First-principles data

formula; symmetry; functional; volume [Å³/atom]
Ta2Cu3; P4/nmm; DFT-PBEsol; 14.0